## MgIrSn2 in Cmcm, No. 63, uniaxial strain ε = +3% along [001]
DFT-r2SCAN results
longest distance from Ir to its first shell of neighbours: 2.902 Å
mean transverse strain: -0.869 %